Calculated properties

Compound  Symmetry  System  Method  Remark  Result
the gas-phase ion-pair formation e⁻ + nBuSH → nPr⁺ (rearranged) + CH2SH⁻ + e⁻  -  parent molecule: 1-butanethiol  r2SCAN-D4//ωB97X-D3(BJ)  not checked against measurements  reaction threshold energy from thermochemistry at 0 K 9.94 eV
clean Mo(110)  -  reaction Mo(C6H6)2 → C12H11Mo* + H* (by C-H scission) at a full inhibitor layer of butanethiol (bound by BuSH → C4H9S* + ½ H2; 5.9 per nm²), less one molecule per cell,, 1.54 nm² slab cell, gas phase at 10 Pa  transition-state theory on rev-vdW-DF2//r2SCAN+rVV10  not checked against measurements; a spectator ligand has slipped on or left its metal; a structure isn't fully relaxed; with estimated vibrations  log10 of the probability of reaction per gas-surface collision at 250 °C -29.9
ZrGeSb  P4/nmm  crystal structure from r2SCAN  r2SCAN + Boltzmann transport with a constant mean free path  this method missed its lab check; a component's sign depends on the scattering that is assumed; so anisotropic that a polycrystal's value can lie far from the mean  weak-field ordinary Hall coefficient at 295 K with the magnetic field along the a axis 3.29 ×10⁻¹⁰ m³/C; initial slope dρ_H/dB of the ordinary Hall resistivity at 295 K for B ∥ c (negative if electron-like) 3.94 ×10⁻¹⁰ m³/C; directionally averaged low-field Hall coefficient R0 at T = 295 K 3.50 ×10⁻¹⁰ m³/C
amorphous TiO2 surface bearing 4.1 OH groups per nm²  -  reaction O-H* + Hf(NMe2)4 → O-Hf(NMe2)3* + HNMe2 (Hf(NMe2)4 = tetrakis(dimethylamido)hafnium) at a full inhibitor layer of aniline (bound by aniline + OH* → C6H6N* + H2O; 2.7 per nm²), less one molecule per cell,, 1.46 nm² supercell  optB88-vdW//r2SCAN+rVV10  not checked against measurements; from a constrained structure, not a true saddle; one patch of a glass that a learned potential made  transition-state level, with the zero of energy at the separated reactants -1.80 eV; transition-state energy relative to the adsorbed state 0.63 eV; shift of the transition-state energy by the inhibitor, inhibited less uninhibited surface, each at its best site 0.38 eV
GaAs:Zn (F-43m, N_Zn = 3.4×10²⁰ cm⁻³, 1.56% of Ga sites)  -  periodic dopants in the neutral charge state, lattice vectors of the r2SCAN-relaxed undoped host, spin-orbit effects omitted  DFT (r2SCAN)  not checked against measurements  Fermi level position below the valence band maximum of the undoped host at the same hole concentration with a jellium background 0.143 eV
gaseous (CH3)3CNCHCNC(CH3)3  -  -  ωB97M-V//ωB97X-D3(BJ)  not checked against measurements  adiabatic ionization potential 5.58 eV
amorphous Ta2O5 with 4.7 OH per nm²  -  reaction O-H* + Ru(EtCp)(NC4H4) → O-Ru(EtCp)* + pyrrole (Ru(EtCp)(NC4H4) = (ethylcyclopentadienyl)(pyrrolyl)ruthenium), 1.27 nm² cell, gas at 10 Pa  transition-state theory on r2SCAN+rVV10  this method missed its lab check on sticking probabilities; a lower path may exist; one patch of a glass that a learned potential made; the slab has a lower form  common logarithm of the net per-site reaction rate in s⁻¹ at 150 °C, competition from other reactions ignored -4.1; common logarithm of the net per-site reaction rate in s⁻¹ at 250 °C, competition from other reactions ignored 0.1; common logarithm of the net per-site reaction rate in s⁻¹ at 350 °C, competition from other reactions ignored 2.5; common logarithm of the net per-site reaction rate in s⁻¹ at 450 °C, competition from other reactions ignored 2.5
the gas-phase reaction B(iPr)Cl2 → BHCl2 + propene  -  -  PBE0-D3(BJ)  the same calculation in ωB97M-V missed its lab check  one-step enthalpic barrier at 298 K 162.0 kJ mol⁻¹; single-step entropy of the transition state relative to the reactants at 298 K and 1 bar -16 J/(mol K)
the reaction C2H2* → CHC* + H* on Ni/Si-terminated NiSi(111) precovered with 13.0 Si per nm²  -  1.16 nm² cell  rev-vdW-DF2  this method missed its lab check on clean surfaces' barriers  reaction barrier measured from the adsorbed reactant 1.66 eV; reverse activation energy relative to the separately adsorbed products 1.10 eV; apparent activation barrier, referenced to the gas-phase reactant -0.92 eV; transition-state destabilization relative to the clean surface, both energies referenced to the gas (positive = less stable) 0.04 eV
hydrogenated amorphous carbon (a-C:H) with 36% H (modelled as C96H54)  -  one triplet O2 molecule, at one cell's lowest site, centred 2.63 Å from the nearest atom of the undisturbed glass, closest contact O to H 2.55 Å  rev-vdW-DF2 on r2SCAN+rVV10 geometries  not checked against measurements; the glass is a bond-switching model; the search can miss sites where the gas takes an electron or reacts; another electronic state may be lower  incorporation energy relative to the isolated gas species (negative if bound) -0.33 eV
tBuNH2 adsorbed on Ir(111), with a quarter layer of O in fcc hollows (2×2)  -  intact molecule, surface coverage 0.98 nm^-2  vdW-DF2  not checked against measurements  binding energy to the surface (negative if bound) -1.25 eV
amorphous HfO2 surface bearing 6.7 OH groups per nm²  -  reaction O-[C4H12NSi]* + Hf(MeCp)2Me2 → O-Hf(MeCp)2Me* + [C4H12NSi]Me (Hf(MeCp)2Me2 = dimethylbis(methylcyclopentadienyl)hafnium) at a full inhibitor layer of bis(dimethylamino)dimethylsilane (bound by SiMe2(NMe2)2 + H* → SiC4H12N* + C2H7N; 1.7 per nm²), less one molecule per cell,, 1.19 nm² supercell  HSE06-D3(BJ)//r2SCAN+rVV10  not checked against measurements; an unconfirmed saddle; one patch of a glass that a learned potential made; other bonds change too  transition-state level, with the zero of energy at the separated reactants 1.52 eV; transition-state energy relative to the adsorbed state 3.14 eV